Calculated properties

one Fe atom on suspended single-layer 1T-HfS2 with a closest-spaced pair of V_S, one per face
functional: r2SCAN+rVV10
remark: not checked against measurements; assumes that the spin changes freely
barrier to pass through the sheet from where it lands: 1.97 eV

one Mn atom on a perfect, vacancy-free 1H-WSe2 ML sheet (freestanding)
functional: HSE06+rVV10 on r2SCAN+rVV10 geometries
remark: not checked against measurements; assumes that the spin changes freely
barrier to pass through the sheet from where it lands: 1.43 eV

one Ca atom on free-standing monolayer 1H-MoS2 with one S vacancy in the upper face
functional: rev-vdW-DF2 on r2SCAN+rVV10 geometries
remark: not checked against measurements; an electronic state is unsure
barrier to pass through the sheet from where it lands (from above): 7.16 eV
barrier to pass through the sheet from where it lands (from below): 5.98 eV

one Co atom on free-standing pristine monolayer h-BN, at 4% biaxial tension
functional: rev-vdW-DF2 on r2SCAN+rVV10 geometries
remark: not checked against measurements; assumes that the spin changes freely
barrier to pass through the sheet from where it lands: 3.39 eV

single Pt adatom on free-standing pristine monolayer 1H-MoS2 under 4% biaxial tensile strain
functional: rev-vdW-DF2 on r2SCAN+rVV10 geometries
remark: not checked against measurements; assumes that the spin changes freely
barrier to pass through the sheet from where it lands: 2.16 eV

one Sr atom on free-standing monolayer h-BN with a single B vacancy
functional: rev-vdW-DF2 on r2SCAN+rVV10 geometries
remark: not checked against measurements; leaving the opening costs more
barrier to pass through the sheet from where it lands: 4.49 eV

isolated Mo atom on suspended single-layer h-BN containing a V_B, strained 6% biaxially in tension
functional: rev-vdW-DF2 on r2SCAN+rVV10 geometries
remark: not checked against measurements; leaving the opening costs more
barrier to pass through the sheet from where it lands: 0.45 eV

one Pd adatom on free-standing graphene with a ring vacancy, i.e. six atoms of one hexagon missing
functional: r2SCAN+rVV10
remark: not checked against measurements; the atom falls into the opening, which then holds it; leaving the opening costs more
barrier to pass through the sheet from where it lands: 0.00 eV

Ca (single atom) / free-standing 1L h-BN with one V_N
functional: r2SCAN+rVV10
remark: not checked against measurements
barrier to pass through the sheet from where it lands (from above): 3.52 eV
barrier to pass through the sheet from where it lands (from below): 3.52 eV

one Pb atom on free-standing pristine monolayer 1T-PtSe2
functional: HSE06+rVV10 on r2SCAN+rVV10 geometries
remark: not checked against measurements
barrier to pass through the sheet from where it lands: 2.83 eV
barrier to pass through the sheet from its deepest site: 3.26 eV

Ir adatom on a free-standing 1H-NbS2 monolayer with a V_S2 column vacancy (top and bottom S of the same column missing)
functional: RPBE on rev-vdW-DF2 geometries
remark: not checked against measurements; leaving the opening costs more
barrier to pass through the sheet from where it lands: 1.70 eV

one Ni atom on suspended single-layer 1T-HfSe2 with a closest-spaced pair of V_Se, one per face
functional: rev-vdW-DF2 on r2SCAN+rVV10 geometries
remark: not checked against measurements; the empty opening is metastable
barrier to pass through the sheet from where it lands: 0.94 eV

lone Cd atom on free-standing graphene with a V3 trivacancy
functional: RPBE on r2SCAN+rVV10 geometries
remark: not checked against measurements; a trap on the path costs more to leave; leaving the opening costs more
barrier to pass through the sheet from where it lands: 0.31 eV

one Re atom on defect-free freestanding single-layer 1T-TiS2
functional: r2SCAN+rVV10
remark: not checked against measurements; a trap on the path costs more to leave
barrier to pass through the sheet from where it lands: 0.87 eV

1H-WSe2 monolayer, free-standing, with one top-side Se point vacancy and one Ti atom
functional: RPBE on r2SCAN+rVV10 geometries
remark: not checked against measurements; from below, a trap on the path costs more to leave
barrier to pass through the sheet from where it lands (from above): 3.73 eV
barrier to pass through the sheet from where it lands (from below): 0.75 eV

one Mo atom on free-standing monolayer 1H-MoS2 with a 21.8° tilt boundary of pentagons and heptagons, with Mo-Mo bonds
functional: r2SCAN+rVV10
remark: not checked against measurements; leaving the opening costs more
barrier to pass through the sheet from where it lands: 0.62 eV

one Mg atom on substrate-free graphene with a V6 hole (one C6 ring removed) and one H attached to each of its 6 rim atoms
functional: r2SCAN+rVV10
remark: not checked against measurements
barrier to pass through the sheet from where it lands: 2.11 eV

single V atom on freestanding 1T-SnS2 monolayer with one S vacancy in the top S layer
functional: r2SCAN+rVV10
remark: not checked against measurements; a trap on the path costs more to leave; from below, a trap on the path costs more to leave; assumes that the spin changes freely
barrier to pass through the sheet from where it lands (from above): 0.79 eV
barrier to pass through the sheet from where it lands (from below): 1.34 eV

Li adatom on a free-standing h-BN monolayer with a 21.8° 5-7 grain boundary with B-B bonds
functional: r2SCAN+rVV10
remark: not checked against measurements
barrier to pass through the sheet from where it lands (from above): 2.60 eV
barrier to pass through the sheet from where it lands (from below): 2.33 eV

one Y atom on a perfect, vacancy-free 1H-WS2 ML sheet (freestanding)
functional: HSE06+rVV10 on r2SCAN+rVV10 geometries
remark: not checked against measurements; assumes that the spin changes freely
barrier to pass through the sheet from where it lands: 4.90 eV

Cu adatom on free-standing 1H-phase MoS2 monolayer under 2% biaxial tension with a top-face and a bottom-face S vacancy placed as close as possible
functional: rev-vdW-DF2 on r2SCAN+rVV10 geometries
remark: not checked against measurements
barrier to pass through the sheet from where it lands: 1.98 eV

one In atom on free-standing pristine monolayer 1T-PtSe2
functional: rev-vdW-DF2 on r2SCAN+rVV10 geometries
remark: not checked against measurements; a trap on the path costs more to leave
barrier to pass through the sheet from where it lands: 2.00 eV

one Zn atom on suspended single-layer 1T-HfS2 with a closest-spaced pair of V_S, one per face
functional: rev-vdW-DF2 on r2SCAN+rVV10 geometries
remark: not checked against measurements
barrier to pass through the sheet from where it lands: 0.82 eV

Nb/h-BN (one Nb atom, pristine unsupported monolayer)
functional: RPBE on r2SCAN+rVV10 geometries
remark: not checked against measurements; assumes that the spin changes freely
barrier to pass through the sheet from where it lands: 4.28 eV

one Bi atom on a perfect, vacancy-free 1H-MoSe2 ML sheet (freestanding)
functional: RPBE on r2SCAN+rVV10 geometries
remark: not checked against measurements; assumes that the spin changes freely
barrier to pass through the sheet from where it lands: 6.00 eV

Au adatom on a free-standing 1H-TaS2 monolayer with a V_S2 column vacancy (top and bottom S of the same column missing)
functional: RPBE on rev-vdW-DF2 geometries
remark: not checked against measurements; leaving the opening costs more
barrier to pass through the sheet from where it lands: 1.36 eV

one O atom + pristine 1L-MoS2 (1H phase, no substrate)
functional: rev-vdW-DF2 on r2SCAN+rVV10 geometries
remark: r2SCAN+rVV10 missed the one such barrier measured; bonds of the sheet break open; partly strain, at r2SCAN+rVV10's lattice constant
barrier to pass through the sheet from where it lands: 3.12 eV
energy relative to the free atom (at the transition state for passing through): -0.51 eV
energy relative to ½ O2 (at the transition state for passing through): 2.56 eV

Hf adatom on a free-standing 1H-WS2 monolayer with two neighbouring V_S2 column vacancies, top and bottom S missing in each
functional: r2SCAN+rVV10
remark: not checked against measurements; leaving the opening costs more
barrier to pass through the sheet from where it lands: 3.31 eV

single W atom on unsupported pristine monolayer hexagonal BN at 6% equibiaxial tensile strain
functional: r2SCAN+rVV10
remark: not checked against measurements; assumes that the spin changes freely
barrier to pass through the sheet from where it lands: 1.94 eV

single Pt adatom on free-standing pristine graphene under 2% biaxial tensile strain
functional: RPBE on r2SCAN+rVV10 geometries
remark: not checked against measurements; assumes that the spin changes freely
barrier to pass through the sheet from where it lands: 8.73 eV

Ta adatom on free-standing O-doped 1H-MoSe2 monolayer (one upper-face Se replaced by O)
functional: r2SCAN+rVV10
remark: not checked against measurements; the atom pulls one of the sheet's from its place; a trap on the path costs more to leave; leaving the opening costs more
barrier to pass through the sheet from where it lands (from above): 0.85 eV
barrier to pass through the sheet from where it lands (from below): 1.81 eV

single Ir adatom on free-standing pristine monolayer 1H-MoS2 under 4% biaxial tensile strain
functional: RPBE on r2SCAN+rVV10 geometries
remark: not checked against measurements; a trap on the path costs more to leave
barrier to pass through the sheet from where it lands: 1.20 eV